First-principles data

1. α-cristobalite SiO2(101) with 4.9 single silanols per nm², C atom (bonded to 2 H, O and C; one of 5 alike) of intact adsorbed Ta(OEt)5, coverage 0.61 per nm²: HSE06 ΔSCF on r2SCAN+rVV10 geometries (remark: its lab check passed, but had no case like this) BE(C 1s) relative to E$_{vac}$ of the surface prior to adsorption (single-line experimental calibration) 291.44 eV